Simulation summary

Within PBE0-D3(BJ)/SMD//B3LYP-D4, the aqueous cleavage of the Si-O bond of Si(OSiH3)2(CH3)-OSiH3 (a cluster model of a low-k organosilicate) by water (helped by H3PO4) (3 further explicit waters, etchant at 1 mol/L, an alternative to the lowest path found, direct path with no adduct) (remark: this method missed its lab check) is found to have a Gibbs energy of activation at 25 °C taken as the largest increase from the reactants or any preceding minimum of 104.0 kJ/mol.